Simulation summary

triclinic strontium chromium oxide Sr2Cr2O7 (P-1, No. 2) by r²SCAN+U -> mean Bader charge (Sr) 1.68 e, mean Bader charge (Cr) 2.08 e, mean Bader charge (O) -1.07 e
Sc4Ni2Pd (R-3m) by r2SCAN -> mean Bader charge (Sc) 1.43 e, mean Bader charge (Ni) -2.01 e, mean Bader charge (Pd) -1.72 e